| compound | system | functional | remark | log10 of the rate constant from the adsorbed state in s⁻¹ at 250 °C |
|---|---|---|---|---|
| aminated m-HfO2(001) slab carrying bridge-bonded NH2 (3.8 nm⁻²) and bridge-bonded OH (3.8 nm⁻²) | reaction N-H* + HfCl4 → N-HfCl3* + HCl, surface cell area 1.06 nm², p = 10 Pa | transition-state theory on optB88-vdW//r²SCAN+rVV10 | r2SCAN+rVV10 missed its lab check on sticking probabilities; the slab has a lower form; with estimated vibrations | -0.5 |
| a-SiO2 (4.1 OH/nm²) | reaction O-H* + Mo(MeCp)(CO)2(NO) → O-Mo(CO)2(NO)* + MeCpH (Mo(MeCp)(CO)2(NO) = dicarbonyl(methylcyclopentadienyl)(nitrosyl)molybdenum) at a full inhibitor layer of acetic acid (bound by AcOH + OH* → C2H3O2* + H2O; 3.4 per nm²), surface cell area 1.45 nm², p = 10 Pa | transition-state theory on ωB97M-V//r²SCAN+rVV10 | not checked against measurements; one patch of a glass that a learned potential made; the slab has a lower form; with estimated vibrations | -14.1 |